First-principles data

| formula | space group | case | theory | remark | result |
|---|---|---|---|---|---|
| orthorhombic Hf₀.₅Zr₀.₅O₂(100) film on an amorphous SiO₂ substrate | - | Hf atom (bonded to 7 O at 1.94 to 2.31 Å; 3.8 Å from the defect's centre; 1.4 Å into the orthorhombic Hf0.5Zr0.5O2 from the interface) at interstitial H (charge +1; 1.4 Å into the amorphous SiO2 from the interface) in a stack | HSE06 ΔSCF | atoms' shifts narrowly missed their lab check; one small model of the interface; the alloy is an ordered stand-in; the frozen core made Hf's shifts 21% too large in test molecules | XPS binding-energy shift of Hf 4f from the same atom's defect-free value 0.20 eV |
| a-SiO₂ (4.1 OH/nm²) | - | reaction O-[C6H15Si]* + HfCp(NMe2)3 → O-Hf(C5H5)(NMe2)2* + [C6H15Si]NMe2 (HfCp(NMe2)3 = (cyclopentadienyl)tris(dimethylamido)hafnium) at a full inhibitor layer of butyl(dimethylamino)dimethylsilane (bound by SiMe2(nBu)(NMe2) + H* → SiC6H15* + C2H7N; 2.1 per nm²), surface cell area 1.45 nm² | ωB97M-V//r2SCAN+rVV10 | not checked against measurements; one patch of a glass that a learned potential made; the separated products may be too high; the slab has a lower form | net reaction energy with reactants and products at infinite separation -0.02 eV |
| bond scission in TiCl₃* yielding TiCl₂* + Cl* on TiSi₂(111) (Strukturbericht C54, Si-terminated, 13.2 preadsorbed Si* per nm²) | - | supercell area of 1.36 nm² | r2SCAN+rVV10//rev-vdW-DF2 | the same calculation in rev-vdW-DF2 missed its lab check on clean surfaces' barriers; the search may have missed a lower arrangement of the layer | intrinsic activation energy of the surface step, from the adsorbed reactant 0.92 eV |
| amorphous phase of InGaZnO₄ (270 K/ps quench) | - | O atom (bonded to 1 In, 2 Ga and 1 Zn; 3.44 Å from the defect) at interstitial H (charge +1; as a hydroxyl; nearest metals Ga at 2.4 Å, Ga at 2.6 Å, In at 2.7 Å, In at 2.8 Å and Ga at 2.9 Å) | DFT (r2SCAN) | such values missed their lab check; a learned potential made the glass; the sign means little, as η is near 1 | oxygen-17 quadrupolar coupling C_Q -1.05 MHz; electric field gradient asymmetry parameter 0.94 |
| the gas-phase dissociative ionization e⁻ + Zr(NH2) → Zr + NH2⁺ + 2 e⁻ | - | - | B2GP-PLYP-D3(BJ)//ωB97X-D3(BJ) | not checked against measurements; a ground state's spin is unsure; spin-contaminated; an atom's spin-orbit lowering may be too small | 0 K thermochemical limit for the reaction 15.01 eV |
| amorphous Si3N4 with 4.3 NH2 and 4.3 NH per nm² | - | bis(acetylacetonato)dioxomolybdenum adsorbed on a full inhibitor layer of acetic acid (bound by AcOH + NH2* → C2H3O2* + NH3; 4.3 per nm²), 1.16 nm² cell | transition-state theory on HSE06-D3(BJ)//r2SCAN+rVV10 | not checked against measurements; one patch of a glass that a learned potential made; the slab has a lower form; with estimated vibrations | Arrhenius E_des for intact molecular desorption at 250 °C 0.99 eV; 150 °C rate constant for desorption as the intact molecule, as log10(k/s⁻¹) 6.7; 250 °C rate constant for desorption as the intact molecule, as log10(k/s⁻¹) 9.0; 350 °C rate constant for desorption as the intact molecule, as log10(k/s⁻¹) 10.5 |
| water attack on the SiN_x model cluster Si(OH)₃-N(SiH₃)₂ in the aqueous phase with rupture of the Si–N bond | - | extra explicit H2O: 3, medium: pure water, mechanism: associative | PBE0-D3(BJ)/SMD//B3LYP-D4 | this method missed its lab check; ωB97M-V's Si-N barriers are far below those from measured etch rates | Gibbs free energy barrier at 25 °C (largest rise from the reactants or any preceding minimum) 94.8 kJ mol⁻¹; log₁₀(k_TST/s⁻¹) per bond (pure H₂O, 25 °C) -3.8 |
| a parallel bilayer of WS2 in AbA BcB stacking | - | at +1% biaxial strain, sites lettered from the bottom, anions in capitals | optB86b-vdW | not checked against measurements | E_VBM − E_vac (top side) -5.484 eV; conduction band edge with respect to the vacuum level above the slab -4.236 eV |
| bimolecular oxidative-addition reaction between MoCl₄(g) and NH₃(g) producing MoH(NH₂)Cl₄(g) | - | - | CCSD(T)//ωB97X-D3(BJ) | the same calculation in ωB97M-V missed its lab check on transition metals' reaction enthalpies; a species has a lower, rearranged form | ΔH_rxn at 298 K 93.1 kJ mol⁻¹ |
| gas-phase dissociative electron attachment e⁻ + ZnCl(OiPr) → Zn(OiPr)⁻ + Cl | - | - | CCSD(T)//ωB97X-D3(BJ) | not checked against measurements | 0 K thermochemical limit for the reaction 2.81 eV |
| wurtzite GaN carrying Zn on the cation sublattice at 8.33% site occupancy and O on the anion sublattice at 8.33% site occupancy | - | zero stress, one Ga₄₄Zn₄N₄₄O₄ special quasirandom structure (SQS), single-domain | DFT (LDA) | the same calculation in r2SCAN+rVV10 missed its lab check | 33 component of the piezoelectric strain tensor d 3.0 pm/V; 31 component of the piezoelectric strain tensor d -1.6 pm/V; 15 component of the piezoelectric strain tensor d -3.6 pm/V; substrate-clamped piezoelectric response d33,f along c 2.15 pm/V |
| substitutional F on the O site in amorphous In-Ga-O (In:Ga = 3:1) | - | q = +1, fluoride, d(F–Ga) = 1.86 Å, d(F–In) = 2.18 Å | DFT (r2SCAN) | a learned potential made the glass | highest harmonic LVM wavenumber of the defect in a rigid host 481 cm^-1; atoms-in-molecules (AIM) charge on that fluorine atom -0.79 e |
| bare NiSi (010) substrate (Pnma axes, b < a, c) | - | surface Si atom (bonded to 4 Ni and Si, and to S of the adsorbate; level with the adsorbate-free surface's top heavy atom) beside intact adsorbed thiophene, surface concentration Γ = 0.89 nm⁻² | RPBE ΔSCF on r2SCAN+rVV10 geometries | its lab check passed, but had no case like this; the thin slab distorts; the surface is metastable, as it has a lower form | Si 2p3/2 core-electron binding energy (CEBE) from EF on a scale anchored to one measured line 99.66 eV; Si 2p3/2 core-level shift with respect to the substrate line -0.01 eV |
| a free-standing (100) film of 6 cation layers cut from polar orthorhombic (Pca21) HfO2 | - | polar axis c, with 1 HCl taken up on each face per 25 Å² cell | r2SCAN+rVV10 | not checked against measurements | surface stress component parallel to the 5.01 Å lattice vector (positive = tensile) -1.89 N/m; τ⊥ (surface stress normal to the 5.01 Å cell edge, tension positive) -2.24 N/m; absolute in-plane shear surface stress parallel to the 5.01 Å cell edge 2.54 N/m |
| 2H-tungsten diselenide | - | O_Se–Cl_Se pair, 2H polytype, at the measured lattice, charge +1, atom: Cl with 3 W at 2.49 Å and 1 O at 2.72 Å, part of the defect | r2SCAN ΔSCF | such values missed their lab check, which had only other elements | Cl 2p BE shift referenced to the chlorine-on-selenium defect with charge +1 -0.16 eV; initial-state contribution to the Cl 2p core-level shift relative to substitutional Cl on the Se site in charge state +1 -0.16 eV; final-state relaxation contribution to the Cl 2p BE shift (reference: Cl on the Se sublattice at charge +1) 0.00 eV |
| TiO₂ (rutile phase, 8-f.u. supercell, 4 Ti replaced with Ge) | - | single SQS, relaxed to zero stress, space group Cm, ideal rutile axes a ≤ b, single domain, 0 K, constant strain | DFT (LDA) | the same calculation in r2SCAN+rVV10 missed its lab check; seems to include a switch that may be irreversible; the cell is polar, so this may be a frozen ferroelectric's response; undoped rutile TiO2 comes out much too soft | differential permittivity along b averaged over fields from −1 to +1 MV/cm 94.7; induced polarization along b at 1 MV/cm (stiffer sense) 3.64 μC cm⁻²; stored energy density at 1 MV/cm along the b axis for the stiffer field polarity 1.77 J/cm³; induced dipole moment per unit volume at 1 MV/cm along the dielectrically softer sense of b 12.96 μC cm⁻²; energy stored per unit volume in a 1 MV/cm field along the softer of the ±b directions 1.80 J/cm³ |
| reaction CH* → C* + H* on Si-terminated NbSi₂(10-12) | - | - | r2SCAN+rVV10//rev-vdW-DF2 | the same calculation in rev-vdW-DF2 missed its lab check | intrinsic activation energy of the surface step, from the adsorbed reactant 1.69 eV |
| MoO(NH₃)Cl* → MoOCl* + NH₃* on the Mo/N-terminated β-Mo₂N(001) surface | - | - | rev-vdW-DF2 | this method missed its lab check | intrinsic activation energy of the surface step, from the adsorbed reactant 0.60 eV |
| amorphous Si2N2O with 1.7 NH2, 3.4 OH and 3.4 NH per nm² | - | band of the N-H stretch of NH bonded to two Si (2 modes per cell), 1.2 nm² cell | DFT-PBEsol | one small patch, and a learned potential made the glass | average length of the stretching bonds 1.025 Å |
| a-Al₂O₃ (7.2 OH/nm²) | - | reaction TiCl4 → TiCl3* + Cl*, cell footprint 1.11 nm², gas pressure set to 10 Pa | transition-state theory on rev-vdW-DF2//r2SCAN+rVV10 | this method missed its lab check on sticking probabilities; an unconfirmed saddle; one patch of a glass that a learned potential made; other bonds change too; the product can fall back, so it assumes a further step that takes 1 s; the saddle may be that of another motion; the slab has a lower form; with estimated vibrations | log10 of the site-normalised net rate (s⁻¹) at 150 °C, parallel reactions not considered -3.3; log10 of the site-normalised net rate (s⁻¹) at 250 °C, parallel reactions not considered -5.0; log10 of the site-normalised net rate (s⁻¹) at 350 °C, parallel reactions not considered -6.4; log10 of the site-normalised net rate (s⁻¹) at 450 °C, parallel reactions not considered -7.5 |
| wurtzite GaN | P63mc | Os on Ga's site, net spin 1 μB at charge +2 and 0 μB at charge +1 | DFT (r2SCAN) | such energies were too low in their lab check | vertical photoluminescence energy for electron capture at charge +2 1.27 eV; E_opt (vertical), electron photoionization to the conduction band from charge +1 2.18 eV; vertical emission energy for radiative capture of a hole by the defect in charge state +1 0.19 eV; vertical optical ionization energy, hole to the valence band, initial charge state +2 1.10 eV |
| L12 TaIr₃ | - | - | DFT (r2SCAN) | not checked against measurements | closed hole pockets, proportion of FS area 51 %; contribution of closed electron sheets to the total Fermi surface area 49 % |
| Al3 B2 Ru4 | P4/mmm | relaxed using the r2SCAN functional | LAK + Boltzmann transport with a constant mean free path | not checked against measurements | three-axis average of the transverse orbital MR at a field-mean free path product of 100 T nm 2.9 %; three-axis average of the transverse orbital MR at a field-mean free path product of 1000 T nm 70 %; ordinary (orbital) longitudinal magnetoresistance averaged over three axes at a field–mean-free-path product of 100 T nm 0.61 %; ordinary (orbital) longitudinal magnetoresistance averaged over three axes at a field–mean-free-path product of 1000 T nm 7.5 % |
| reaction Ir(MeCp)(cod)* + O* → Ir(cod)* + cyclo[C(CH3)(O)CHCHCHCH]* on Ir(211) | - | cod: 1,5-cyclooctadiene | rev-vdW-DF2 | the saddle is only one stage's, and another may be higher; a much lower path may exist; DFT didn't follow the whole path | Ir-C separation at the saddle point for the dissociating bond 2.06 Å; forming C-O bond distance at the TS 2.34 Å; rigid-slab imaginary frequency at the first-order saddle point, given as a positive number 22 cm^-1; Bader charge on the adsorbate in the transition state (net) -0.37 e; zero-point energy correction to the forward activation energy 0.06 eV |
| regular Ga-O bond near the interface of amorphous SiO2 on β-Ga2O3(010) | - | 1.5 Å into the β-Ga2O3 from interface 1, total charge 0, reaction: Ga-O + H2 → Ga-H + H-O | RPBE | one path at one site in one model; not checked against measurements | energy barrier from the initial state to the transition state 1.16 eV; energy of the transition state relative to the final state 0.83 eV; energy of reaction (final minus initial state) 0.33 eV |
| the reaction SiCl2CH3* → CH3* + SiCl2* on Si-terminated TiSi(210) (axes b < c < a) | - | - | r2SCAN+rVV10//rev-vdW-DF2 | the same calculation in rev-vdW-DF2 missed its lab check | intrinsic activation energy of the surface step, from the adsorbed reactant 1.46 eV |
| gaseous ZnMe(CH2Ph) | - | name: (benzyl)(methyl)zinc | PBE0-D3(BJ)//ωB97X-D3(BJ) | not checked against measurements; the ion is at best metastable | EA (adiabatic) -0.11 eV; first VDE of the corresponding monoanion 0.56 eV |
| rutile cell of 8 TiO₂ formula units with 1 Ti replaced with Al and 1 H inserted interstitially | - | SnO₂-clamped (101) epitaxial film, most stable arrangement identified, space group P1, ideal rutile axis convention, fixed-strain monodomain values at 0 K | r2SCAN+rVV10 with PBEsol's Born charges and ε∞ | this method missed its lab check; for one orientation of the dopants; the cell is polar, so this may be a frozen ferroelectric's response; undoped rutile TiO2 comes out much too soft | minimum eigenvalue of the total (electronic + ionic) dielectric tensor 35.8; intermediate principal static relative permittivity 69.7; largest eigenvalue of the static dielectric tensor 141 |
| hydrogenated amorphous silicon nitride (a-SiN:H, 20 at.% H, Si₄₄N₆₂H₂₆ supercell) | - | reaction Si-H + HBr → Si-Br + H2 of one molecule with one Si-H bond, one 1.48 Å bond chosen for a low-energy saddle point, first shell of the attacked Si: H at 1.48 Å and N at 1.72, 1.73 and 1.75 Å, first shell of the leaving H: 1 Si | rev-vdW-DF2 on r2SCAN+rVV10 geometries | barely checked against measurements; the glass is a bond-switching model; probably about 0.2 eV too low, to judge by coupled cluster on molecules | ETS (vs. free gas + empty glass) 0.72 eV; ETS − E(lowest state of the molecule beside the bond) 1.47 eV |
| amorphous SiOCN with 11 at.% H (Si₄₀O₄₀N₁₈C₁₀H₁₄ model) | - | one NH3 molecule, lowest-energy interstitial site of one cell, centre 2.25 Å from the nearest pristine host atom, shortest contact with the host H···O 2.10 Å, static configuration | r2SCAN+rVV10 | the glass is a bond-switching model | highest harmonic normal-mode frequency of the gas species with the glass network fixed 3540 cm^-1; 2nd highest harmonic eigenfrequency of the guest with the glass immobilised 3510 cm^-1; 3rd highest guest harmonic frequency in the frozen-host approximation 3410 cm^-1; ω_harm of the guest (4th highest mode, fixed host) 1660 cm^-1; ω_harm of the guest (5th highest mode, fixed host) 1640 cm^-1; ω_harm of the guest (6th highest mode, fixed host) 1140 cm^-1 |
| [Cu(OH)₃(H₂O)] dissolved in water | - | singlet square-planar complex | B3LYP-D4/C-PCM with no outer waters | - | max. harmonic vib. freq. 3788 cm^-1 |
| monolayer MoSe₂ | - | recoil ejection of Se from the surface, PKA: outermost Se with 3 Se–Mo bonds to the surface, direction: outward normal, cell: 1.51 nm², temperature: 0 K | PBEsol on r2SCAN geometries | not checked against measurements | E_removal (neutral Se to infinite separation, unrelaxed) 6.24 eV |